{"compound": "amorphous ternary oxide containing indium and zinc in a mole ratio of 5 to 1", "system": "O atom (neighbours In at 2.22 Å (which has 6 O), In at 2.22 Å (5 O), In at 2.25 Å (6 O), In at 2.29 Å (5 O); 2.43 Å from the defect) at an O vacancy (charge +2; the missing O was bonded to 3 In; nearest metals In at 2.3 Å, In at 2.4 Å, In at 2.4 Å, In at 3.2 Å and In at 3.5 Å)", "method": "r2SCAN with half a core hole", "remark": "such values missed their lab check; a learned potential made the glass", "shift of the onset of the O K-edge absorption (relative to the same atom without the defect) [eV]": 0.06, "shift of the centroid of the O K-edge absorption (relative to the same atom without the defect) [eV]": 0.04}
{"compound": "amorphous In-Ga oxide (In:Ga = 2:1)", "system": "O atom (neighbours In at 2.15 Å (which has 5 O), In at 2.21 Å (5 O), In at 2.22 Å (5 O), In at 2.38 Å (6 O); 2.33 Å from the defect) at an O vacancy (charge 0; the missing O was bonded to 2 In and 1 Ga; nearest metals Ga at 1.6 Å, In at 2.0 Å, In at 2.6 Å, In at 3.1 Å and In at 3.4 Å)", "method": "r2SCAN with half a core hole", "remark": "such values missed their lab check; a learned potential made the glass", "shift of the onset of the O K-edge absorption (relative to the same atom without the defect) [eV]": -0.22, "shift of the centroid of the O K-edge absorption (relative to the same atom without the defect) [eV]": -0.40}
{"compound": "amorphous In-Zn oxide (In:Zn = 2:1)", "system": "O atom (of a hydroxyl; neighbours Zn at 2.00 Å (which has 4 O), In at 2.18 Å (6 O), In at 2.26 Å (6 O); H at 1.011 Å; 1.01 Å from the defect) at interstitial H (charge +1; as a hydroxyl; nearest metals Zn at 2.3 Å, In at 2.6 Å, In at 2.7 Å, In at 2.8 Å and In at 2.8 Å)", "method": "r2SCAN with a full core hole", "remark": "such values missed their lab check; a learned potential made the glass", "shift of the onset of the O K-edge absorption (relative to the same atom without the defect) [eV]": 1.82, "shift of the centroid of the O K-edge absorption (relative to the same atom without the defect) [eV]": 1.60}
{"compound": "amorphous ternary oxide containing gallium and zinc in a mole ratio of 2 to 1", "system": "O atom (neighbours Ga at 1.85 Å (which has 4 O), Ga at 1.87 Å (4 O), Ga at 1.92 Å (4 O); 3.99 Å from the defect) at an O vacancy (charge +2; the missing O was bonded to 2 Ga and 1 Zn; nearest metals Ga at 2.1 Å, Zn at 2.1 Å, Ga at 2.5 Å, Zn at 2.8 Å and Ga at 3.1 Å)", "method": "LAK with a full core hole on r2SCAN geometries", "remark": "such values missed their lab check; a learned potential made the glass; includes a lasting rearrangement of the glass", "shift of the onset of the O K-edge absorption (relative to the same atom without the defect) [eV]": 0.54, "shift of the centroid of the O K-edge absorption (relative to the same atom without the defect) [eV]": 0.05}
{"compound": "non-crystalline In–Ga–Zn oxide with [In]:[Ga]:[Zn] = 1:4:1", "system": "O atom (of a hydroxyl; neighbours Ga at 2.01 Å (which has 5 O), Ga at 2.12 Å (6 O), In at 2.26 Å (5 O); H at 0.989 Å; 0.99 Å from the defect) at interstitial H (charge +1; as a hydroxyl; nearest metals Ga at 2.4 Å, Ga at 2.5 Å, Ga at 2.6 Å, Ga at 2.6 Å and In at 2.7 Å)", "method": "r2SCAN with a full core hole", "remark": "such values missed their lab check; a learned potential made the glass", "shift of the onset of the O K-edge absorption (relative to the same atom without the defect) [eV]": 2.00, "shift of the centroid of the O K-edge absorption (relative to the same atom without the defect) [eV]": 1.14}
{"compound": "a-In2O3", "system": "O atom (neighbours In at 2.10 Å (which has 4 O), In at 2.17 Å (5 O), In at 2.24 Å (6 O), In at 2.41 Å (5 O); 2.57 Å from the defect) at an O vacancy (charge +2; the missing O was bonded to 3 In; nearest metals In at 2.2 Å, In at 2.4 Å, In at 2.6 Å, In at 3.0 Å and In at 3.4 Å)", "method": "r2SCAN with a full core hole", "remark": "such values missed their lab check; a learned potential made the glass", "shift of the onset of the O K-edge absorption (relative to the same atom without the defect) [eV]": -0.11, "shift of the centroid of the O K-edge absorption (relative to the same atom without the defect) [eV]": 0.01}
{"compound": "amorphous In-Ga-Zn oxide (In:Ga:Zn = 3:1:2)", "system": "O atom (neighbours Ga at 1.93 Å (which has 4 O), Zn at 1.98 Å (4 O), In at 2.27 Å (5 O), In at 2.31 Å (6 O); 2.77 Å from the defect) at an O vacancy (charge +2; the missing O was bonded to 2 In, 1 Ga and 1 Zn; nearest metals In at 1.9 Å, Ga at 2.0 Å, In at 2.6 Å, In at 2.9 Å and Zn at 3.2 Å)", "method": "LAK with a full core hole on r2SCAN geometries", "remark": "such values missed their lab check; a learned potential made the glass; includes a lasting rearrangement of the glass", "shift of the onset of the O K-edge absorption (relative to the same atom without the defect) [eV]": -0.01, "shift of the centroid of the O K-edge absorption (relative to the same atom without the defect) [eV]": -0.06}
{"compound": "reduced-density amorphous InGaZnO4 (ρ = 4.75 g cm⁻³)", "system": "O atom (of a hydroxyl; neighbours Ga at 1.89 Å (which has 4 O), In at 2.17 Å (5 O); H at 0.977 Å; 0.98 Å from the defect) at interstitial H (charge +1; as a hydroxyl; nearest metals Ga at 2.5 Å, Ga at 2.7 Å, In at 2.8 Å, Ga at 3.3 Å and Ga at 3.9 Å)", "method": "r2SCAN with half a core hole", "remark": "such values missed their lab check; a learned potential made the glass; includes a lasting rearrangement of the glass", "shift of the onset of the O K-edge absorption (relative to the same atom without the defect) [eV]": 1.46, "shift of the centroid of the O K-edge absorption (relative to the same atom without the defect) [eV]": 1.41}
{"compound": "amorphous In-Zn oxide (In:Zn = 1:3)", "system": "O atom (of a hydroxyl; neighbours Zn at 1.94 Å (which has 4 O), In at 2.07 Å (6 O); H at 1.001 Å; 1.0 Å from the defect) at interstitial H (charge +1; as a hydroxyl; nearest metals Zn at 2.4 Å, Zn at 2.5 Å, In at 2.6 Å, In at 2.9 Å and Zn at 2.9 Å)", "method": "LAK with a full core hole on r2SCAN geometries", "remark": "such values missed their lab check; a learned potential made the glass; includes a lasting rearrangement of the glass", "shift of the onset of the O K-edge absorption (relative to the same atom without the defect) [eV]": 1.98, "shift of the centroid of the O K-edge absorption (relative to the same atom without the defect) [eV]": 1.05}
{"compound": "non-crystalline In–Ga–Zn oxide with [In]:[Ga]:[Zn] = 2:1:2", "system": "O atom (of a hydroxyl; neighbours Zn at 2.03 Å (which has 4 O), In at 2.15 Å (6 O), In at 2.29 Å (6 O); H at 1.011 Å; 1.01 Å from the defect) at interstitial H (charge +1; as a hydroxyl; nearest metals In at 2.6 Å, Zn at 2.7 Å, In at 2.7 Å, Ga at 2.7 Å and In at 3.0 Å)", "method": "LAK with a full core hole on r2SCAN geometries", "remark": "such values missed their lab check; a learned potential made the glass", "shift of the onset of the O K-edge absorption (relative to the same atom without the defect) [eV]": 2.09, "shift of the centroid of the O K-edge absorption (relative to the same atom without the defect) [eV]": 1.08}
{"compound": "amorphous ternary oxide containing gallium and zinc in a mole ratio of 5 to 1", "system": "O atom (neighbours Ga at 1.82 Å (which has 4 O), Zn at 1.95 Å (4 O), Ga at 2.01 Å (4 O); 2.88 Å from the defect) at an O vacancy (charge 0; the missing O was bonded to 3 Ga; nearest metals Ga at 1.5 Å, Ga at 1.5 Å, Ga at 2.0 Å, Ga at 3.2 Å and Zn at 3.3 Å)", "method": "LAK with a full core hole on r2SCAN geometries", "remark": "such values missed their lab check; a learned potential made the glass", "shift of the onset of the O K-edge absorption (relative to the same atom without the defect) [eV]": -1.06, "shift of the centroid of the O K-edge absorption (relative to the same atom without the defect) [eV]": -0.21}
{"compound": "amorphous In-Ga-Zn oxide (In:Ga:Zn = 1:3:6)", "system": "O atom (of a hydroxyl; neighbours Zn at 1.96 Å (which has 4 O), Zn at 2.00 Å (4 O), Zn at 2.21 Å (4 O); H at 0.979 Å; 0.98 Å from the defect) at interstitial H (charge +1; as a hydroxyl; nearest metals Zn at 2.4 Å, Zn at 2.4 Å, Zn at 2.6 Å, Ga at 2.8 Å and Zn at 2.8 Å)", "method": "LAK with a full core hole on r2SCAN geometries", "remark": "such values missed their lab check; a learned potential made the glass; includes a lasting rearrangement of the glass", "shift of the onset of the O K-edge absorption (relative to the same atom without the defect) [eV]": 2.33, "shift of the centroid of the O K-edge absorption (relative to the same atom without the defect) [eV]": 0.64}
{"compound": "amorphous ternary oxide containing indium and zinc in a mole ratio of 1 to 5", "system": "O atom (of a hydroxyl; neighbours Zn at 1.99 Å (which has 4 O), Zn at 2.15 Å (4 O), Zn at 2.18 Å (5 O); H at 0.997 Å; 1.0 Å from the defect) at interstitial H (charge +1; as a hydroxyl; nearest metals Zn at 2.2 Å, Zn at 2.4 Å, Zn at 2.6 Å, Zn at 2.7 Å and In at 2.8 Å)", "method": "r2SCAN with a full core hole", "remark": "such values missed their lab check; a learned potential made the glass", "shift of the onset of the O K-edge absorption (relative to the same atom without the defect) [eV]": 2.07, "shift of the centroid of the O K-edge absorption (relative to the same atom without the defect) [eV]": 0.73}
{"compound": "amorphous In-Ga-Zn oxide (In:Ga:Zn = 5:1:6)", "system": "O atom (of those within 4 Å) whose 1s level changes most at an O vacancy (charge 0)", "method": "r2SCAN with a full core hole", "remark": "such values missed their lab check; a learned potential made the glass; some sites may ionize in a larger cell; some sites include a lasting rearrangement of the glass", "shift of the onset of the O K-edge absorption (relative to the same atom without the defect, mean over the 3 sites where it's bonded to 1 Ga and 3 Zn) [eV]": -0.24, "shift of the onset of the O K-edge absorption (relative to the same atom without the defect, mean over the 3 sites where it's bonded to 2 In, 1 Ga and 1 Zn) [eV]": -0.30, "shift of the onset of the O K-edge absorption (relative to the same atom without the defect, mean over the 5 sites where it's bonded to 1 In and 3 Zn) [eV]": -0.06, "shift of the centroid of the O K-edge absorption (relative to the same atom without the defect, mean over 26 sites) [eV]": -0.01, "shift of the centroid of the O K-edge absorption (relative to the same atom without the defect, lowest of 26 sites) [eV]": -0.44, "shift of the centroid of the O K-edge absorption (relative to the same atom without the defect, highest of 26 sites) [eV]": 0.32}
{"compound": "non-crystalline In–Ga–Zn oxide with [In]:[Ga]:[Zn] = 1:1:2", "system": "O atom (neighbours Ga at 1.95 Å (which has 4 O), Zn at 2.05 Å (4 O), Ga at 2.14 Å (3 O), Ga at 2.19 Å (5 O); 2.92 Å from the defect) at an O vacancy (charge 0; the missing O was bonded to 2 Ga and 1 Zn; nearest metals Ga at 1.5 Å, Ga at 1.8 Å, Ga at 3.2 Å, Zn at 3.3 Å and Zn at 3.4 Å)", "method": "r2SCAN with half a core hole", "remark": "such values missed their lab check; a learned potential made the glass; includes a lasting rearrangement of the glass", "shift of the onset of the O K-edge absorption (relative to the same atom without the defect) [eV]": -0.18, "shift of the centroid of the O K-edge absorption (relative to the same atom without the defect) [eV]": -0.41}
{"compound": "amorphous In-Ga-Zn oxide (In:Ga:Zn = 2:3:1)", "system": "O atom (neighbours Ga at 1.88 Å (which has 4 O), Zn at 2.09 Å (4 O), In at 2.21 Å (5 O), Ga at 2.23 Å (5 O); 2.1 Å from the defect) at an O vacancy (charge +2; the missing O was bonded to 1 In and 2 Ga; nearest metals In at 2.0 Å, Ga at 2.3 Å, Ga at 2.5 Å, Ga at 3.5 Å and Ga at 3.7 Å)", "method": "r2SCAN with a full core hole", "remark": "such values missed their lab check; a learned potential made the glass; includes a lasting rearrangement of the glass", "shift of the onset of the O K-edge absorption (relative to the same atom without the defect) [eV]": -0.64, "shift of the centroid of the O K-edge absorption (relative to the same atom without the defect) [eV]": -0.47}